Calculated properties

SG4 run on AgScGe [P6̄m2], Al atom occupying a Ge lattice site, 1 out of 12 (remark: doubtful: it includes the strain energy of another functional's geometry) finished: substitution energy E_sub = 0.3 eV
DFT-PBEsol run on Au₂Ca₂PSb [P3m1], Te atom occupying a Sb lattice site, 1 out of 9 (remark: doubtful) finished: substitution energy E_sub = -0.2 eV